Computed values

HSE06 on r2SCAN geometries run on amorphous In-Zn oxide (In:Zn = 1:2), H atom (neighbours Zn at 1.78 Å (which has 4 O), In at 1.86 Å (4 O), In at 2.33 Å (5 O); nearest O at 2.43 and 2.45 Å) at an O vacancy with one H 2.9 Å away (charge -1; as H on metal; the missing O was bonded to 1 In and 3 Zn; the metals nearest to the vacant site are Zn at 1.5 Å, Zn at 1.6 Å, Zn at 1.9 Å, In at 2.7 Å and In at 2.9 Å) (remark: such values missed their lab check, which had only other elements; a learned potential made the glass; metals trap two of the electrons, and in HSE06 such forms are almost never as stable as charge +1) finished: C_Q(²H) = -0.041 MHz, electric field gradient asymmetry parameter = 0.53
LAK on r2SCAN geometries run on amorphous In-Zn-O with In:Zn = 2:1, H atom (neighbours In at 1.80 Å (which has 5 O), In at 1.92 Å (5 O); nearest O at 2.56 and 2.63 Å) at interstitial H (charge -1; as H on metal; nearest metals In at 1.8 Å, In at 1.9 Å, Zn at 2.9 Å, In at 3.0 Å and In at 3.2 Å) (remark: such values missed their lab check, which had only other elements; a learned potential made the glass; usually not the lowest form at this charge) finished: C_Q(²H) = 0.074 MHz, electric field gradient asymmetry parameter = 0.10
HSE06 on r2SCAN geometries run on glassy InGaZnO4, H atom (neighbours Ga at 1.68 Å (which has 4 O), Zn at 1.75 Å (3 O); nearest O at 2.52 and 2.63 Å) at an O vacancy holding one H (charge -1; as H on metal; the missing O was bonded to 1 In, 2 Ga and 1 Zn; nearest metals Zn at 1.9 Å, Ga at 1.9 Å, In at 2.5 Å, Ga at 2.9 Å and Ga at 3.1 Å) (remark: such values missed their lab check, which had only other elements; a learned potential made the glass; it may ionize in a larger cell; metals trap two of the electrons, and in HSE06 such forms are almost never as stable as charge +1; includes a lasting rearrangement of the glass) finished: C_Q(²H) = 0.080 MHz, electric field gradient asymmetry parameter = 0.23
r2SCAN run on amorphous oxide with a metal composition of In:Ga:Zn = 2:3:1, H atom (neighbours Ga at 1.57 Å (which has 3 O), In at 2.36 Å (5 O); nearest O at 2.48 and 2.67 Å) at an O vacancy holding one H (charge -1; as H on metal; the missing O was bonded to 2 In, 1 Ga and 1 Zn; nearest metals In at 2.1 Å, Zn at 2.1 Å, Ga at 2.3 Å, In at 2.9 Å and Ga at 3.4 Å) (remark: such values missed their lab check, which had only other elements; a learned potential made the glass; it may ionize in a larger cell; metals trap two of the electrons, and in HSE06 such forms are almost never as stable as charge +1) finished: C_Q(²H) = 0.068 MHz, electric field gradient asymmetry parameter = 0.20